{"formula": "InRh5Zr2B2", "sg": "P4/mbm", "xc": "r2SCAN meta-GGA", "real part of the dielectric function at 633 nm": 1.8, "dielectric loss factor ε″ at 633 nm wavelength": 22}
{"formula": "Al6YSr", "sg": "Pmm2", "xc": "r2SCAN meta-GGA", "electric field gradient (EFG) Vzz at strontium nuclei [×10²¹ V/m²]": 1.14, "EFG asymmetry (Sr)": 0.84, "Sr quadrupolar coupling magnitude [MHz]": 8.40, "maximum strontium nuclear quadrupole resonance (NQR) frequency [MHz]": 1.32, "electric field gradient (EFG) Vzz at yttrium nuclei [×10²¹ V/m²]": 1.30, "EFG asymmetry (Y)": 0.57}
{"formula": "Ag2PtPd", "sg": "R3m", "xc": "r2SCAN meta-GGA", "interband contribution to ε2 at 3 eV": 11, "interband contribution to ε2 at 5 eV": 5.0}
{"formula": "TiTaNbW", "sg": "Cmm2", "xc": "r2SCAN meta-GGA", "DOS at EF with SOC [per eV per atom]": 1.20, "cohesive energy including spin-orbit coupling [eV per atom]": 6.51}
{"formula": "RuMg4La", "sg": "Pmma", "xc": "r2SCAN meta-GGA", "remark": "metallic, and in good metals electrons carry most of the heat", "B/G": 1.95, "longitudinal sound velocity vL [km/s]": 4.34, "S-wave velocity VS [km/s]": 2.39, "Debye velocity [km/s]": 2.67, "Debye characteristic temperature [K]": 278, "minimum lattice thermal conductivity [W/(m·K)]": 0.62}
{"formula": "Na2CeNpN4", "sg": "P2/m", "xc": "r2SCAN meta-GGA", "volume [Å³ per atom]": 15.0}
{"formula": "MgTiSn(PO4)3", "sg": "R3c", "xc": "r2SCAN+U", "Nv at 300 K [cm^-3]": 1e+21, "valence-band separation Ev1 − Ev2 within the VBM spin channel [eV]": 0.00, "absolute VBM↑–VBM↓ separation [eV]": 2.68}
{"formula": "SnAgLa2", "sg": "P21/m", "xc": "r2SCAN meta-GGA", "electric field gradient (EFG) Vzz at silver nuclei [×10²¹ V/m²]": 15.1, "EFG asymmetry (Ag)": 0.32, "electric field gradient (EFG) Vzz at tin nuclei [×10²¹ V/m²]": 3.12, "EFG asymmetry (Sn)": 0.15}
{"formula": "Ga7Co3", "sg": "Im-3m", "xc": "r2SCAN meta-GGA", "net magnetization [Bohr magnetons per atom]": 0.00}
{"formula": "OsNiLi4O6", "sg": "C2", "xc": "r2SCAN+U", "volume [Å³ per atom]": 8.8}
{"formula": "SnInLa6", "sg": "P4/mmm", "xc": "r2SCAN meta-GGA", "net magnetization [Bohr magnetons per atom]": 0.18}
{"formula": "L11 AgPt", "xc": "r2SCAN meta-GGA", "⟨V_Bader⟩(Pt) [Å^3]": 17.4, "⟨V_Bader⟩(Ag) [Å^3]": 14.7}
{"formula": "Rb3NpS4", "sg": "P2/c", "xc": "r2SCAN+rVV10", "valence-band separation Ev1 − Ev2 within the VBM spin channel [eV]": 0.00}
{"formula": "RbLaSi(CN2)4", "sg": "I-4", "xc": "r2SCAN meta-GGA", "remark": "elastically unstable", "second-order elastic constant C11 [GPa]": 29.5, "second-order elastic constant C12 [GPa]": 22.4, "second-order elastic constant C13 [GPa]": 1.9, "second-order elastic constant C33 [GPa]": 69.4, "second-order elastic constant C44 [GPa]": 12.8, "second-order elastic constant C66 [GPa]": 42.1}
{"formula": "Au2PdMn", "sg": "I-4m2", "xc": "r2SCAN meta-GGA", "plasma energy [eV]": 6.32, "vF,rms [×10⁵ m/s]": 9.49, "electrical resistivity times electron MFP [×10⁻¹⁶ Ω m²]": 12.3, "ωp,min [eV]": 5.64, "ħω_p (max) [eV]": 7.49, "resistivity–mean free path product along the best axis [×10⁻¹⁶ Ω m²]": 8.44}
{"formula": "elpasolite LaNaCs2Cl6", "sg": "Fm-3m", "xc": "HSE06 hybrid DFT", "theoretical Eg^dir [eV]": 6.52, "theoretical energy gap including spin-orbit interaction [eV]": 6.44}